Task: estimate the scalar-relativistic MP2 result for a single gas-phase pair of neutral Se and Lu atoms (pair energy minus the sum of the isolated-atom energies, lowest state found) (remark: not checked against measurements; less sure, as one determinant describes the pair poorly).
Answer: V(r = 1.3 Å) 50.54 eV

Task: estimate the ωB97M-V with measured sublimation enthalpies and rev-vdW-DF2's formation energy of the solid result for the reaction consuming 2 PtCl2(CO)2(g) and 8 SiHCl3(g) and releasing 7 SiCl4(g), 4 CO(g) and 4 H2(g) per Pt2Si(s) formed (remark: this method missed its lab check).
Answer: heat of reaction at 298 K (ΔH) -5.31 eV

Task: estimate the transition-state theory on rev-vdW-DF2//r²SCAN+rVV10 result for the reaction MoOF4 → MoF4* + O* at a full inhibitor layer of bis(dimethylamino)dimethylsilane (bound by SiMe2(NMe2)2 → SiC4H12N* + C2H6N*; 1.3 per nm²) on clean (110) surface of tungsten (lateral cell area 1.48 nm², under 10 Pa of gas) (remark: not checked against measurements; from a constrained structure, not a true saddle; the top may be a constrained point on the way into the layer; with estimated vibrations).
Answer: Arrhenius activation energy E_a with the adsorbed state as initial state, T = 400 °C 0.28 eV, log10 of the forward rate constant from the adsorbed state (s⁻¹) at 400 °C 11.5, log10 of the reverse rate constant in s⁻¹ at 400 °C 2.0 and log10 of the reactive sticking coefficient at 400 °C -0.3

Task: estimate the HISS result for a substitutional Ge impurity at the Si site paired with a missing N atom in β-trisilicon tetranitride (3-coordinate N site, mean N–Si bond length 1.73 Å, spin-only moments 1 μB (charge 0) and 0 μB (charge -1), charge -1 in a higher-lying local minimum) (remark: such values missed their lab check).
Answer: vertical emission energy for radiative capture of an electron by the defect in charge state 0 1.83 eV, E_opt (vertical), electron photoionization to the conduction band from charge -1 4.29 eV, vertical emission energy for radiative hole capture at charge state -1 2.33 eV and vertical excitation energy from the VBM to the defect level, initial charge state 0 4.79 eV

Task: estimate the r²SCAN+rVV10 result for Ti-doped m-Hf0.5Zr0.5O2 (P21/c), 6.25 cat% Ti (film constrained in plane to the (001) net of the polar phase, biaxially strained by +2%, own lowest-energy orientation, alloy modeled by one Hf15Zr15Ti2O64 SQS) (remark: not checked against measurements).
Answer: calculated band gap E_g (counting any defect levels) 3.39 eV

Q: What does rev-vdW-DF2 give for Zn in place of one Co atom 0.2 Å below the Al/Co-terminated CoAl(110) surface (remark: this method missed its lab check on pure metals)?
A: The substitution energy ΔE_sub (Zn source: solid Zn, Co sink: bulk ferromagnetic Co) is -0.10 eV and the ΔE_seg (this site minus the equivalent site at 4.1 Å depth) is -1.80 eV.

Task: estimate the ωB97X-D3(BJ) result for the gas-phase reaction SiCl3(CH2CH2CH3) + B(OH)(OSiH3)2 → SiCl2(CH2CH2CH3)(OB(OSiH3)2) + HCl (second reactant: a molecular model of boron's hydroxyl; surface modeled: silica).
Answer: ΔS_r(T = 298 K, P = 1 bar) -38.4 J/(mol K) and ΔZPE of reaction -10.6 kJ mol⁻¹

Q: What does ωB97M-V//r²SCAN+rVV10 give for EtCOOH adsorbed on hydroxylated monoclinic HfO2(-111), with 2.3 terminal OH and 2.3 bridging OH per nm² (coverage 0.76 × 10¹⁴ cm⁻², molecular state) (remark: not checked against measurements; at best metastable, as a reacted form is lower in r2SCAN+rVV10)?
A: The E_slab+ads − E_slab − E_ads,free is -1.65 eV.

Task: estimate the r²SCAN+rVV10//rev-vdW-DF2 result for NCCN(ads) → 2 CN(ads) on Ru(10-15) (remark: the same calculation in rev-vdW-DF2 missed its lab check).
Answer: E_a from the adsorbed reactant 0.27 eV

Q: What does r²SCAN-D4//ωB97X-D3(BJ) give for the gas-phase dissociative ionization e⁻ + ScHEt2 → ScHEt⁺ + C2H5 + 2 e⁻ (remark: not checked against measurements)?
A: The thermodynamic energy threshold E_thr at 0 K is 8.53 eV.

Task: estimate the PBEsol ΔSCF on r²SCAN+rVV10 geometries result for an N atom (bonded to 2 C and Si, and to Ti of the surface) of intact adsorbed SiMe3(NMe2) on clean C54-TiSi2(001) (adsorption density 0.64 nm⁻²) (remark: its lab check passed, but had no case like this; the thin slab distorts; the surface is metastable, as it has a lower form; a bond of the surface opens).
Answer: N 1s binding energy (referenced to the Fermi level, calibrated to one measured line) 399.96 eV

Q: What does r²SCAN-D4/SMD//B3LYP-D4 give for aqueous-phase Ge–Si bond scission by HF2⁻ in the Ge(OSiH3)2(SiH3)-SiH3 model cluster for SiGe under native oxide (explicit solvation by 3 further H2O, 1 mol dm⁻³ etchant, by an associative mechanism) (remark: this method missed its lab check; rough, as its top isn't a saddle; ωB97M-V's barriers for Ge and SiGe are far above those from measured etch rates)?
A: The largest free energy barrier at 25 °C measured from the reactants or any preceding minimum is 141.8 kJ mol⁻¹ and the log10 k (Eyring, per bond, k in s⁻¹, 25 °C, 1 M etchant) is -12.1.

Q: What does PBEsol give for Bi segregant at the Ta-terminated Cu(111)/WC-type TaN(0001) coincidence interface (area per solute 0.66 nm², supercell with 4:3 surface cells, rotation angle 30°, in-plane strains in TaN of -0.6% and -0.6%) (remark: not checked against measurements; an idealized interface, with no sites tried inside the TaN)?
A: The minimum segregation energy over all sites, relative to a substitutional site in bulk Cu (negative if bound) is -0.09 eV.

Task: estimate the HSE06 (partly with r²SCAN force constants) + T-matrix and Boltzmann transport result for Ge on P's site in zinc-blende AlP (F-43m) (charge -1, no free-carrier scattering, 1e20 defects/cm³) (remark: the same calculation in r2SCAN missed its lab check on dopants that give free carriers; the defect's scattering is probably a little low).
Answer: lattice thermal conductivity (T = 300 K, boundary mean free path Λ_b = 20 nm) 11.3 W/mK, lattice thermal conductivity (T = 300 K, boundary mean free path Λ_b = 100 nm) 23.0 W/mK and lattice thermal conductivity (T = 300 K, boundary mean free path Λ_b = 1000 nm) 39.6 W/mK

Q: What does r²SCAN+rVV10 give for the etch step *TiF2 + HF(g) → *TiF2-F + H (on 1 F) (HF splitting its H-F bond) on fluorinated anatase TiO2(101), with 5.2 terminal F and 5.2 bridging F per nm² (A_cell = 1.16 nm²) (remark: not checked against measurements)?
A: The energy of adsorption before reaction (negative = favourable) is -0.26 eV and the energy of the same dissociation (from the separated reactants to its lowest product found, which may be bonded otherwise than in the equation) is 0.40 eV.

Q: What does HSE06 on r²SCAN+rVV10 geometries give for perovskite SrTiO3 with 4 Ba for Sr in 8 formula units (one quasi-random cell, (001) film at -3% biaxial strain, space group P42mc) (remark: not checked against measurements; for one orientation of the dopants)?
A: The calculated band gap E_g is 3.48 eV.

Task: estimate the B2GP-PLYP-D3(BJ)//ωB97X-D3(BJ) result for gaseous TeO2F2 (name: difluorodioxotellurium) (remark: not checked against measurements).
Answer: vertical IE 12.87 eV, adiabatic ionization energy (AIE) 12.22 eV, VEA 2.01 eV and first VDE of the corresponding monoanion 4.81 eV

Task: estimate the PBEsol result for diffusion of the interstitial O along the (211) twin boundary in C11b WSi2 (remark: not checked against measurements).
Answer: migration energy along [1-20] 1.26 eV, migration energy along [21-5] 1.26 eV, excess migration barrier over bulk for the easiest direction 0.29 eV and migration barrier in the easiest direction minus the bulk's, plus the segregation energy -1.81 eV

Q: What does LDA on r²SCAN+rVV10 geometries give for a free-standing (100) film of 6 cation layers cut from polar orthorhombic (Pca21) HfO2 (polar axis c, 1×2 cell, bare, doped with 1 Al for Hf and 1 interstitial H per 51 Å² cell, dopants in the outermost cation layer) (remark: the same calculation in r2SCAN+rVV10 missed its lab check; the doped film is only metastable; the doped film is only metastable with the dopants in the middle)?
A: The energy of segregation from the centre of the film (negative if exothermic) is -1.630 eV per Al.

Task: estimate the PBEsol result for Ru on the Ni site at the Σ3 (112)[1-10] symmetric tilt grain boundary of CsCl-type NiAl (solute concentration per unit boundary area: 1.24 nm⁻²) (remark: not checked against measurements).
Answer: minimum E_seg with respect to an equivalent bulk NiAl site (negative if bound) -0.13 eV

Task: estimate the PBE0-D3(BJ) result for the gas-phase reaction ZnCl2(PMe3) → ZnCl2 + PMe3.
Answer: Zn-P bond length to the leaving ligand in the reactant 2.386 Å, total Mayer-Wiberg bond order to the leaving ligand 0.31, relaxed force constant of the dissociating bond 84 N/m, Bader charge of the leaving ligand in the reactant 0.28 e and unrelaxed electronic dissociation energy 167 kJ mol⁻¹

Q: What does r2SCAN give for Sc substituting for Al at the Σ5 (210)[001] symmetric tilt grain boundary in L12 Al3Sc (substituting for Al 2.9 Å from the boundary plane, one antisite atom per 1.12 nm²) (remark: not checked against measurements)?
A: The solute segregation energy, referenced to a substitutional site in bulk Al3Sc (negative values favour segregation) is -0.58 eV.

Task: estimate the ωB97M-V//ωB97X-D3(BJ) result for the gas-phase dissociation PH2Me → PHMe + H (remark: not checked against measurements).
Answer: ΔE_diss(0 K) 3.44 eV

Q: What does PBEsol give for the band of the O-H stretch of OH bonded to Hf (the 3rd highest in wavenumber of 3 such; one mode per cell) at the reacting site before the step Hf-O-H* + SiH3(NiPr2) → Hf-O-SiH3* + HNiPr2 (earlier: HfCl4 binds at O-H and loses Cl as HCl, then H2O replaces the grafted group's Cl with OH, releasing HCl (three times)) on SiO2(101) (α-cristobalite, 4.9 single silanols/nm²) (1.6 nm² per periodic cell) (remark: such values missed their lab check in r2SCAN+rVV10)?
A: The harm. freq. is 3709 cm^-1.

Task: estimate the PBE0-D3(BJ)//ωB97X-D3(BJ) result for the gas-phase dissociation Zr(CH2Ph)Cl3 → ZrCl3 + CH2Ph (remark: not checked against measurements).
Answer: ΔE_diss(0 K) 2.64 eV

Task: estimate the r²SCAN-D4//ωB97X-D3(BJ) result for the gas-phase ion-pair formation e⁻ + Nb(OEt)3 → Nb(OEt)2⁺ + OEt⁻ + e⁻ (remark: not checked against measurements).
Answer: thermodynamic energy threshold E_thr at 0 K 8.76 eV

Task: estimate the HSE06 result for V_O near the a-HfO2/a-In3GaZn2O8 interface (0.5 Å into the amorphous In3GaZn2O8 from interface 2, total charge 0, reaction: the O vacancy + H2 → 2 H on its cations) (remark: one path at one site in one model; may include a change elsewhere in the stack; not checked against measurements).
Answer: E_TS − E_FS 1.18 eV

Q: What does r²SCAN+rVV10 give for the reaction Hf-O + H2O → Hf-OH + H-O of one molecule with one Hf-O bond in a-Hf2Si2O5N2 (at one 1.89 Å bond picked as typical, with the attacked Hf bonded to 3 O and 2 N, and the leaving O to 1 Si and 1 Hf at an angle of 157° to the bond) (remark: a learned potential made the glass; the attacked bond doesn't fully break)?
A: The calculated E_g(Γ) at the transition state is 3.32 eV and the calculated HOMO–LUMO gap of the product cell at Γ is 3.28 eV.

Q: What does r2SCAN give for interstitial F in α-aluminum(III) oxide (R-3c) (most stable configuration on the diffusion path) (remark: not checked against measurements)?
A: The lowest principal elastic dipole moment at charge -1 and E_F = E_v (positive sign: defect expands the lattice) is 1.0 eV, the intermediate principal component of the defect elastic dipole in charge state -1, Fermi energy at the valence-band maximum, positive for a defect that expands the host is 20.5 eV and the P_1 in the -1 charge state for E_F = E_v (elastic dipole principal values ordered P_1 ≥ P_2 ≥ P_3, positive for dilatation of the crystal) is 20.5 eV.

Q: What does ωB97X-D3(BJ) give for gaseous Si(iBu)Cl2⁻ (singlet, anion of: dichloro(isobutyl)silicon)?
A: The Hirshfeld partial charge on silicon is -0.05 e, the Hirshfeld charge on the isobutyl ligand is -0.30 e and the Hirshfeld charge per Cl atom is -0.32 e.

Q: What does binary-encounter-Bethe (BEB) theory on Hartree-Fock orbitals with an ωB97M-V threshold give for gaseous Fe(PF3) (name: (trifluorophosphine)iron) (remark: not checked against measurements; Hartree-Fock's electronic state may differ from DFT's; a ground state's spin is unsure)?
A: The total cross section for ionization by electron impact at 8 eV is 0.329 Å², the total cross section for ionization by electron impact at 10 eV is 1.02 Å², the total cross section for ionization by electron impact at 12 eV is 1.60 Å², the total cross section for ionization by electron impact at 15 eV is 2.32 Å², the total cross section for ionization by electron impact at 20 eV is 3.41 Å² and the total cross section for ionization by electron impact at 30 eV is 5.76 Å².

Q: What does HSE06 + Boltzmann transport with a constant mean free path give for tetragonal La3Cu4P4O2 (I4/mmm) (after r2SCAN structural relaxation) (remark: not checked against measurements)?
A: The [ρ(B) − ρ(0)]/ρ(0) (orbital, B ⊥ J, mean of three axes, Bλ = 100 T nm) is 1.1 %, the [ρ(B) − ρ(0)]/ρ(0) (orbital, B ⊥ J, mean of three axes, Bλ = 1000 T nm) is 49 %, the relative resistivity change from orbital motion in a longitudinal magnetic field, averaged over three axes at Bℓ = 100 T nm is 0.41 % and the relative resistivity change from orbital motion in a longitudinal magnetic field, averaged over three axes at Bℓ = 1000 T nm is 7.0 %.